Simulation summary

Task: estimate the PBE result for tungsten titanium vanadium oxide (W2TiVO8) (Pmmm) (remark: doubtful: the cells may be in different spin or electronic states, so their differences needn't come from the stated change).
Answer: minimum first-shell distance around V 1.980 angstrom

Q: What does PBE give for HgCdSTe (R3m) (at 2 GPa)?
A: The volume is 30 Å3/atom.

Q: What does PBEsol give for ordered GeS0.5Te0.5 (Cm) (biaxial ε_∥ = +1%, (001) plane) (remark: doubtful)?
A: The orientationally averaged effective hole mass (harmonic average) is 0.166 m₀.

Q: What does PBEsol give for B1 In1 N2 (P3m1)?
A: The effective mass of electrons is 0.17 m₀.

Q: What does PBE give for ReFePdNi5 (P4/mmm)?
A: The volume is 12 Å3/atom.

Q: What does LAK give for the W-Re compound WRe3 (P4/mmm)?
A: The mean density of states in a window of roughly ±0.2 eV centred on E_F is 0.789 states/eV per atom.

Task: estimate the LDA result for PtCu3Al8 (C222) (-1.5% biaxial strain in the (001) plane).
Answer: mean density of states in a window of roughly ±0.4 eV centred on E_F 0.340 states/eV per atom

Task: estimate the MS2 result for Ge2 Pd1 Pt3 Si2 (Pm) (uniaxial [001] strain of +1.6%).
Answer: mean density of states in a window of roughly ±0.2 eV centred on E_F 0.256 states/eV per atom